Q: What does DFT-r2SCAN give for the (011) surface plane of Hf₂ZrZnN (space group Cmcm)?
A: The surface energy per unit area is 2.03 J/m^2.

Task: estimate the r2SCAN+D4 result for the (0001) surface plane of gamma-GaSe (space group R3m).
Answer: surface energy per unit area 0.12 J/m^2

Q: What does DFT-r2SCAN give for the (100) surface plane of Cd₆GeO₈ (space group Fm3̄m)?
A: The surface energy per unit area is 0.72 J/m^2.

Task: estimate the r2SCAN+rVV10 result for the (110) surface of NaLiMgGe (space group F-43m).
Answer: surface energy per unit area 0.69 J/m^2